Calculated properties

Gd<sub>2</sub>IrO<sub>5</sub> [Immm, No. 71] by r²SCAN -> heat of formation -2.53 eV/atom
Te2S6 [Fddd], no spin by r2SCAN+rVV10 -> heat of formation 0.06 eV/atom
AgAlBe<sub>2</sub>S<sub>4</sub> [Pc, No. 7] by r2SCANh -> heat of formation -1.05 eV/atom
Au<sub>3</sub>LaO<sub>6</sub> [P2<sub>1</sub>/c, No. 14] by r²SCAN -> heat of formation -1.18 eV/atom
BaCu2S2 [Pnma] by r²SCAN -> heat of formation -1.12 eV/atom
B<sub>4</sub>C<sub>3</sub>V<sub>3</sub>W<sub>2</sub> [P-6m2, No. 187] by r²SCAN -> heat of formation -0.49 eV/atom
GaLa<sub>2</sub>O<sub>6</sub>Y [Cmc2<sub>1</sub>, No. 36] by r²SCAN -> heat of formation -3.37 eV/atom
Bi<sub>2</sub>O<sub>6</sub>U [C2/m, No. 12] by r²SCAN -> heat of formation -2.22 eV/atom
ZnInHfN3 [Cc] by r²SCAN -> heat of formation -0.75 eV/atom
P<sub>2</sub>S<sub>4</sub>Se [C2/c, No. 15] by r²SCAN -> heat of formation -0.17 eV/atom
Cu<sub>3</sub>MoO<sub>3</sub> [C2/m, No. 12], spin polarization neglected by r²SCAN -> heat of formation -1.15 eV/atom
TmCrGe [Pnma] by r²SCAN -> heat of formation -0.64 eV/atom
AgCrO<sub>4</sub>V [Pmma, No. 51] by r2SCAN+U -> heat of formation -1.96 eV/atom
Al<sub>4</sub>Ni<sub>3</sub>O<sub>12</sub>Y [Im-3, No. 204] by r²SCAN -> heat of formation -2.50 eV/atom
MgO<sub>6</sub>Ru<sub>2</sub> [P4<sub>2</sub>/mnm, No. 136] by r²SCAN -> heat of formation -1.53 eV/atom
Li<sub>2</sub>MoTe<sub>3</sub> [P-1, No. 2] by r²SCAN -> heat of formation -0.69 eV/atom